Calculated properties

At the r2SCAN+U level, Cu₂FeIrO₄ (P-3m1, No. 164) shows an energy offset ΔE to the next same-spin valence band of 0.01 eV.
According to r2SCAN+U+rVV10, NH4Fe(HPO3)2 (P63mc) has an energy offset ΔE to the next same-spin valence band of 0.00 eV.
According to r2SCAN+U, Ba₂ThMoO₆ (I4/m, No. 87) has an energy offset ΔE to the next same-spin valence band of 0.00 eV.
At the DFT (r2SCAN) level, Li₄TiOsO₆ (C2, No. 5) shows an energy offset ΔE to the next same-spin valence band of 0.31 eV.
At the r2SCAN+U level, MgMn₃F₈ (Pm-3m, No. 221) shows an energy offset ΔE to the next same-spin valence band of 0.04 eV.
According to DFT (r2SCAN), CuAuF₄ (P-1, No. 2) has an energy offset ΔE to the next same-spin valence band of 0.04 eV.
According to DFT (r2SCAN), BaRuO4 (P21/c) has an energy offset ΔE to the next same-spin valence band of 0.00 eV.
According to r2SCAN+U, KFe(CO3)2 (R-3) has an energy offset ΔE to the next same-spin valence band of 0.06 eV.
According to r2SCAN+rVV10, Cs₄CeY₃S₈ (R-3m, No. 166) has an energy offset ΔE to the next same-spin valence band of 2.03 eV and a ΔE to VB top of opposite spin of 2.00 eV.
According to r2SCAN+U, YVO₃ (Imma, No. 74) has an energy offset ΔE to the next same-spin valence band of 0.00 eV.
At the r2SCAN+U level, VPO₄ (vanadium(III) phosphate) (P6₃mc, No. 186) shows an energy offset ΔE to the next same-spin valence band of 0.09 eV.
According to DFT (r2SCAN), Cu₂CoSiS₄ (Pmn2₁, No. 31) has an energy offset ΔE to the next same-spin valence band of 0.20 eV.
According to r2SCAN+rVV10, Fr₄RhO₄ (C2/m, No. 12) has an energy offset ΔE to the next same-spin valence band of 0.26 eV.
According to DFT (r2SCAN), K₂CuPt₂O₆ (C2/m, No. 12) has an energy offset ΔE to the next same-spin valence band of 0.45 eV.
According to DFT (r2SCAN), PuClF (P-6m2) has an energy offset ΔE to the next same-spin valence band of 0.00 eV.
At the r2SCAN+U level, Mg₂FeO₄ (Cmmm, No. 65) shows an energy offset ΔE to the next same-spin valence band of 0.79 eV.